With r2SCAN-D4//ωB97X-D3(BJ), we obtain for gaseous Nb(OH)3 (name: trihydroxoniobium) (remark: not checked against measurements; a ground state's spin is unsure) a first vertical ionization energy of 6.04 eV, an adiabatic ionisation energy of 6.00 eV and an electron affinity (adiabatic) of 0.57 eV.